DFT results

Li3Fr2I2Br3 in C2/m by PET-MAD-S 1.6+D3(BJ) (machine-learned potential) (remark: doubtful: the cell and its end members may not have kept one structure) -> Fr2Li3I5–Fr2Li3Br5 mixing energy (C2/m endmembers as reference) 3.063 meV atom⁻¹